First-principles data

Formula & Symmetry & Theory & Inverse range of the screening [Å⁻¹] \\
\hline
Bi₂MoO₆ & Pca2₁ & a fit to the RPA's screening (on r2SCAN's bands) & 1.37 \\
double perovskite Ba₂InSbO₆ & - & a fit to the RPA's screening (on r2SCAN's bands) & 1.44 \\
CuAu-ordered GaAlAs2 & P-4m2 & a fit to the RPA's screening (on r2SCAN's bands) & 1.19 \\
Zn3WN4 & Pmn21 & a fit to the RPA's screening (on r2SCAN's bands) & 1.40 \\
Pb₆WO₆(BO₃)₂ & Cmcm & a fit to the RPA's screening (on r2SCAN's bands) & 1.27 \\
YAlTeO₆ & P-31c & a fit to the RPA's screening (on r2SCAN's bands) & 1.43 \\
β-LiGaO₂ & - & a fit to the RPA's screening (on r2SCAN's bands) & 1.37 \\
Ca2Zr3O8 & C2/m & a fit to the RPA's screening (on r2SCAN's bands) & 1.38 \\